LAK + Landauer transport gives the (21-32) twin boundary in WC-type TaN (remark: the same calculation in r2SCAN missed its lab check on pure metals' clean boundaries; sensitive to the cell, as the crystal has few channels) a specific resistance (resistance × area) of 140 fΩ m², a mean electron reflectivity of 78.5 % and an area-normalised Landauer conductance, G/A of 0.005619 ×10¹⁵ S/m².

r²SCAN + Landauer transport predicts that the interface between two C11b MoSi₂(110) slabs with an interlayer of 28.2 O atoms per nm² (sequence from the lowest layer up, close-packed atomic rows parallel to each other) (remark: this method missed its lab check on sharp joins of pure metals; an idealized interface; sensitive to the cell, as the crystal has few channels; tunneling, so only an order of magnitude; a lower structure may exist) has a specific resistance (resistance × area) of 11300 fΩ m², a mean electron reflectivity of 99.9 % and an area-normalised Landauer conductance, G/A of 8.863e-05 ×10¹⁵ S/m².

LAK + Landauer transport predicts that the asymmetric 54.0° grain boundary (-2 -11 8)/(-4 -1 2) (Σ63) in fcc Rh (remark: the same calculation in r2SCAN missed its lab check; a form of nearly equal energy has another resistance) has a specific resistance (resistance × area) of 0.437 fΩ m², a mean electron reflection probability for incidence from the (2̄ 1̄1 8) grain of 50.4 %, a mean electron reflection probability for incidence from the (4̄ 1̄ 2) grain of 51.0 % and an area-normalised Landauer conductance, G/A of 1.160 ×10¹⁵ S/m².

r²SCAN + Landauer transport gives two hcp ruthenium(0001) electrodes joined by 7 silicon atoms per square nanometre (sequence from the lowest layer up, close-packed atomic rows parallel to each other) (remark: this method missed its lab check on sharp joins of pure metals; an idealized interface; a lower structure may exist) a specific resistance (resistance × area) of 0.756 fΩ m², a mean electron reflectivity of 56.2 % and an area-normalised Landauer conductance, G/A of 0.7433 ×10¹⁵ S/m².

r²SCAN + Landauer transport gives the Σ17 (410)[001] symmetric tilt grain boundary in rock-salt HfN (remark: this method missed its lab check on pure metals' clean boundaries; may not be converged) a specific resistance (resistance × area) of 1.61 fΩ m², a mean electron reflectivity of 63.8 % and an area-normalised Landauer conductance, G/A of 0.3950 ×10¹⁵ S/m².

r²SCAN + Landauer transport gives the CsCl-type RuAl(110) / about 5 Å of melt-quenched TaN / CsCl-type RuAl(110) junction (mean of 3 small-cell samples, bottom→top, close-packed rows parallel) (remark: this method missed its lab check on sharp joins of pure metals; a learned potential made the glass; the film has reacted with the leads; it has moments that may be an artifact) a specific resistance (resistance × area) of 3.79 fΩ m².

r²SCAN + Landauer transport predicts that the asymmetric 26.5° grain boundary (7 -12 4)/(-13 -6 2) (Σ19) in L12 Al3Sc (remark: this method missed its lab check on pure metals' clean boundaries; a lower structure may exist; may depend on the cell's size) has a specific resistance (resistance × area) of 1.79 fΩ m², a mean electron reflection probability for incidence from the (7 1̄2 4) grain of 50.2 %, a mean electron reflection probability for incidence from the (1̄3 6̄ 2) grain of 51.0 % and an area-normalised Landauer conductance, G/A of 0.2822 ×10¹⁵ S/m².

PBEsol + Landauer transport predicts that the Σ5 (430)/(100)[001] asymmetric tilt grain boundary in fcc Ag (remark: the same calculation in r2SCAN missed its lab check) has a specific resistance (resistance × area) of 0.225 fΩ m², a mean electron reflection probability for incidence from the (430) grain of 18.7 %, a mean electron reflection probability for incidence from the (100) grain of 14.1 % and an area-normalised Landauer conductance, G/A of 0.7312 ×10¹⁵ S/m².

PBEsol + Landauer transport gives the fcc Cu(001) / Si-terminated C11b MoSi2(001) junction (written bottom/top, 8:5 surface unit cells matched, mismatch strain up to 0.1%, each crystal twisted by 18° from the previous one (close-packed rows)) (remark: the same calculation in r2SCAN missed its lab check on sharp joins of pure metals; an idealized interface; sensitive to the cell, as the crystal has few channels) a specific resistance (resistance × area) of 35.0 fΩ m², a ⟨R⟩ for electrons impinging from the bottom Cu lead of 97.7 %, a mean electron reflection probability, upper MoSi₂ side of 81.6 % and an area-normalised Landauer conductance, G/A of 0.02564 ×10¹⁵ S/m².

r²SCAN + Landauer transport predicts that the bcc Mo(110)/melt-quenched Ti₃SiN₄/bcc Mo(110) junction with a Ti₃SiN₄ thickness of about 10 Å (mean of 3 small-cell samples, bottom→top, close-packed rows parallel) (remark: this method missed its lab check on sharp joins of pure metals; a learned potential made the glass) has a specific resistance (resistance × area) of 5.42 fΩ m².

LAK + Landauer transport predicts that the fcc Rh(111)/hcp Ti(0001)/fcc Rh(111) junction with 2 atomic layers of Ti (films in order from the bottom, supercell of 16/13/16 surface cells, strained ≤ 1% to match, close-packed rows of each film at 14° then 14° to those of the film below, lower and upper leads as twin variants) (remark: the same calculation in r2SCAN missed its lab check on sharp joins of pure metals; an idealized interface; a lower structure may exist) has a specific resistance (resistance × area) of 1.44 fΩ m², a mean electron reflectivity of 76.3 % and an area-normalised Landauer conductance, G/A of 0.5298 ×10¹⁵ S/m².

r²SCAN + Landauer transport gives the Al-terminated θ-CuAl2(110) / 11 atomic planes of Ta-terminated rock-salt TaN(111) / Al-terminated θ-CuAl2(110) junction (listed from the bottom up, matched at 3:7:3 surface cells, strained by up to 2.1%, each crystal's close-packed rows turned from the last one's by 17° then 17°) (remark: this method missed its lab check on sharp joins of pure metals; an idealized interface; may not be converged; a lower structure may exist) a specific resistance (resistance × area) of 5.44 fΩ m², a mean electron reflectivity of 83.0 % and an area-normalised Landauer conductance, G/A of 0.1524 ×10¹⁵ S/m².